DFT results

Task: estimate the DFT (LDA) result for CuBi (Pmma, #51) (-2% biaxial strain in the (001) plane).
Answer: theoretical band gap 0.00 eV
In experiments on unstrained CuBi (phase not stated), the band gap is 0 eV (a metal, no gap).

Q: What does hybrid DFT (HSE06) give for La3YAu4Pb4 (C2/m, #12) (on the lattice of La3YAu4Ge4)?
A: The theoretical band gap is 0.00 eV.

Task: estimate the SOGGA result for PbHg2ZnTe4 (R3m, #160).
Answer: theoretical band gap 0.30 eV

Task: estimate the GW (G0W0@r2SCAN) result for MgV2O5 (Cmcm) (+1.12% shear strain between [001] and [100]).
Answer: theoretical band gap 3.15 eV